First-principles data

[HSE06] monoclinic KZnInCl6 [#5]: volume = 28.6 Å³/atom
[r2SCAN] Sr3Ga4 [Immm], (100) surface, 6.4 Å film: density of states within about 0.2 eV of the Fermi level = 0.675 states/eV per atom
[TM] hexagonal Y2Fe3Si [#194], Y-site Gd, 1/12 substitution: density of states within about 0.4 eV of the Fermi level = 0.838 states/eV per atom, spin polarisation near the Fermi level = -26.36 %, net spin moment of the cell = 32.86 μB, largest spin moment on one atom = 6.667 μB
[HSE06] HfSHBr, Hf-site Ta in a sheet, 1/9 substitution: theoretical widest gap near the Fermi level = 1.743 eV, theoretical gap between filled and empty levels = 0.994 eV, net spin moment of the cell = 1 μB, largest spin moment on one atom = 0.634 μB
[r2SCAN] trigonal Sr3ZrAl2O9 [#164], Al-site Zn, 1/4 substitution: substitution energy = 6.77 eV
[HSE06] cubic Ti3Sn [#221], Ti-site Sc, Sc doping level: 4.17%: density of states within about 0.4 eV of the Fermi level = 0.898 states/eV per atom
[HSE06+D3] monoclinic KSnFBr2 [#11]: lattice constant a = 7.937 Å, lattice constant b = 4.276 Å, lattice constant c = 8.788 Å, density = 3.958 g/cm³, mean distance to the nearest neighbour = 2.560 Å, β of the conventional cell = 108.8 °
[HSE06] monoclinic Hf3Zr4N7 [#12], neutral Hf vacancy (site 2 of 2), 42-atom supercell, elemental reference states (remark: doubtful: it includes the strain energy of another functional's geometry): formation energy = 2.63 eV